Computed values

formula & system & functional & Wiberg bond order between Ti and the ligand's phosphoryl O & Ti–OH Wiberg bond index & lowest Ti–O(H2O) WBI & largest Wiberg index between titanium and any aqua ligand \\
\hline
[Ti(H$_2$PO$_4$)(OH)(H$_2$O)$_4$]⁺ cation in water & octahedral, doublet, ligand bound by 1 phosphoryl O, protonated at phosphoryl O ×2; ligand, in any protonation state: phosphate & ωB97M-V/SMD//B3LYP-D4 with no outer waters & 0.45 & 1.01 & 0.27 & 0.36 \\